With r²SCAN+rVV10, we obtain for C24H42As2Br2Pd [P-1, triclinic] an elastic modulus c24 of -1.6 GPa, an elastic modulus c25 of 0.0 GPa, an elastic modulus c26 of 2.0 GPa, an elastic modulus c34 of -1.0 GPa, an elastic modulus c35 of -2.3 GPa and an elastic modulus c36 of 0.7 GPa.